Simulation summary

Q: What does DD-PBE0 on HSE06 geometries give for Mg on Hf's site next to Ta on Hf's site in monoclinic HfO2 in P21/c (charge 0, spin 1/2, about C1 symmetry, nucleus: Ta with 7 O at 1.88 to 2.27 Å, part of the defect, 3.72 Å from the atom with the most spin) (remark: transition-metal guests' couplings missed their lab check; this charge is never the stable one; the isotropic part lacks core polarization)?
A: The tantalum-181 axial hyperfine constant (A∥ − a)/2 is -0.10 MHz.

Q: What does PBEsol on HSE06 geometries give for a defect pair of a Ta dopant on a Hf site and an Y dopant on a Zr site (Ta_Hf–Y_Zr) in hafnium zirconate in Pc (polar orthorhombic phase, Hf and Zr in alternate (001) planes, charge -1, spin 1/2, about C1 symmetry, nucleus: Ta with 7 O at 1.95 to 2.29 Å, part of the defect and with the most spin) (remark: transition-metal guests' couplings missed their lab check; the orbital term is left out, and may be large; the isotropic part lacks core polarization)?
A: The tantalum-181 axial hyperfine constant (A∥ − a)/2 is -61.2 MHz.